tetragonal AlY2LaN (P4/mmm) by DFT (r2SCAN) -> states at the Fermi level per eV per atom of its element (La 5d) 0.62, states at the Fermi level per eV per atom of its element (La 4f) 0.050, states at the Fermi level per eV per atom of its element (Y 4d) 0.63, states at the Fermi level per eV per atom of its element (Al 3p) 0.020, states at the Fermi level per eV per atom of its element (N 2p) 0.029
trigonal Sc2PBr2 (P-3m1) by r²SCAN+rVV10 -> states at the Fermi level per eV per atom of its element (Sc 3d) 0.62, states at the Fermi level per eV per atom of its element (P 3p) 0.042, states at the Fermi level per eV per atom of its element (Br 4p) 0.041
orthorhombic CuRh5Mg6 (Immm) by DFT (r2SCAN) -> states at the Fermi level per eV per atom of its element (Rh 4d) 0.55, states at the Fermi level per eV per atom of its element (Cu 3d) 0.077
tetragonal Al4PdTi3 (P4/mmm) by DFT (r2SCAN) -> states at the Fermi level per eV per atom of its element (Ti 3d) 1.17, states at the Fermi level per eV per atom of its element (Pd 4d) 0.18, states at the Fermi level per eV per atom of its element (Al 3p) 0.22
trigonal Zn2Au2Mg3P4 (P-3m1) by DFT (r2SCAN) -> states at the Fermi level per eV per atom of its element (Au 5d) 0.048, states at the Fermi level per eV per atom of its element (Zn 3d) 0.001, states at the Fermi level per eV per atom of its element (P 3p) 0.067
LiSr6Ru2O12 (C2/m) by DFT (r2SCAN) -> states at the Fermi level per eV per atom of its element (Sr 4d) 0.037, states at the Fermi level per eV per atom of its element (Ru 4d) 0.75, states at the Fermi level per eV per atom of its element (O 2p) 0.37
cubic NiFe4Mo (F-43m) by DFT (r2SCAN) -> states at the Fermi level per eV per atom of its element (Mo 4d) 0.59, states at the Fermi level per eV per atom of its element (Fe 3d) 0.77, states at the Fermi level per eV per atom of its element (Ni 3d) 0.77
hexagonal Ga3RuSc3Si2 (P-62m) by DFT (r2SCAN) -> states at the Fermi level per eV per atom of its element (Sc 3d) 0.37, states at the Fermi level per eV per atom of its element (Ru 4d) 0.27, states at the Fermi level per eV per atom of its element (Ga 4s) 0.019, states at the Fermi level per eV per atom of its element (Ga 4p) 0.11, states at the Fermi level per eV per atom of its element (Si 3p) 0.099
tetragonal Rh2SrB2 (I4/mmm) by DFT (r2SCAN) -> states at the Fermi level per eV per atom of its element (Sr 4d) 0.15, states at the Fermi level per eV per atom of its element (Rh 4d) 0.10, states at the Fermi level per eV per atom of its element (B 2p) 0.12
orthorhombic AlFeMnSi (Pmmm) by DFT (r2SCAN) -> states at the Fermi level per eV per atom of its element (Mn 3d) 0.48, states at the Fermi level per eV per atom of its element (Fe 3d) 0.43, states at the Fermi level per eV per atom of its element (Al 3p) 0.079, states at the Fermi level per eV per atom of its element (Si 3p) 0.12
tetragonal CrTi4Si3 (I4/mcm) by DFT (r2SCAN) -> states at the Fermi level per eV per atom of its element (Ti 3d) 0.76, states at the Fermi level per eV per atom of its element (Cr 3d) 0.60, states at the Fermi level per eV per atom of its element (Si 3p) 0.075
tetragonal Tl5Pu4Li (P4/mmm) by DFT (r2SCAN) -> states at the Fermi level per eV per atom of its element (Pu 6d) 0.43, states at the Fermi level per eV per atom of its element (Pu 5f) 1.81, states at the Fermi level per eV per atom of its element (Tl 6s) 0.037, states at the Fermi level per eV per atom of its element (Tl 6p) 0.30